First-principles data

PBEsol gives the band of the antisymmetric Si-O stretch of OH bonded to Si (mixed with the bend of OH bonded to Si; 2 modes per cell) at the reacting site before the step O-H* + HfCl4 → O-HfCl3* + HCl on α-quartz SiO2(0001), geminal silanol density 9.7 nm⁻² (1.4 nm² supercell) a mean length of the stretching bonds of 1.633 Å.